DFT results

compound & space group & case & method & result \\
\hline
Ca3Cu2O5 & No. 71 & -1% isotropic strain within the (010) plane & DFT-LDA & density of states N(E) averaged over approximately EF ± 0.2 eV 0.222 states/eV per atom \\
Ba2CoB2O6 & No. 166 & - & HSEsol & maximum local spin moment 2.731 μB \\